Computed values

| crystal | case | functional | remark | transition level above valence band of amorphous InGaZnO4 (+2/0) [eV] |
|---|---|---|---|---|
| oxygen-vacancy–nitrogen complex near the amorphous SiO2/amorphous InGaZnO4 interface (model no. 2) | within non-crystalline SiO2, 0.5 Å from interface no. 2 | hybrid DFT (HSE06) | one site in one model; this method missed its lab check | 1.81 |
| oxygen-vacancy–sulfur complex near the interface of an amorphous Al2O3 film on amorphous InGaZnO4 | within non-crystalline InGaZnO4, 0.2 Å from interface no. 1 | DFT (r2SCAN) | one site in one model; the glass itself may hold the carrier; the same calculation in HSE06 missed its lab check | 1.29 |